Within LC-ωPBE, a neutral Cl vacancy in TlGeVCl6 (P312) (27-atom cell) is found to have a calculated occupied-unoccupied gap of 5.832 eV, a total magnetization of the cell of 7 μ_B and a largest on-site spin moment of 2.578 μ_B.
Within PET-OMAD-S (machine-learned potential), hexagonal Al3CuY3Ge2 (P-62m) is found to have a lowest ω_opt(Γ) (< 0 if imaginary) of 106.7 cm-1.
Within HSE06 hybrid DFT, the (101) surface of La4PdNi (P4/mcc) (4.7 Å film) is found to have a density of electronic states g(E) within roughly 0.2 eV on either side of the Fermi level of 1.027 states/eV per atom.
The neutral V_Cl defect (site 2 of 2) in orthorhombic InCaCl3 (Cmcm) (supercell of 30 atoms) was studied in r2SCAN+rVV10, where its average outward relaxation of the first-neighbor shell around the defect equals 0.100 angstrom and its maximum host-atom displacement Δr_max equals 0.577 angstrom.
The Zn_Cu defect in monoclinic Cu2B2SSe3 (C2) (1 of 8 replaced) was studied in DFT (PBEsol), where its energy of substitution equals 1.23 eV.
Within TASK, tetragonal Pd2PuSi2 (I4/mmm) (remark: not the ground state) is found to have a density of electronic states g(E) within roughly 0.2 eV on either side of the Fermi level of 1.120 states/eV per atom, a spin polarisation of the electronic states near the Fermi level of 46.14 % and a largest on-site spin moment of 5.238 μ_B.
Within DFT (PBEsol), Zr4CN2 (Imma) is found to have a calculated energy gap of 0.00 eV.
The neutral V_Sr defect in tetragonal AlIr2HfSr (I-4m2) (supercell of 25 atoms) was studied in GAM, where its density of electronic states g(E) within roughly 0.4 eV on either side of the Fermi level equals 0.520 states/eV per atom.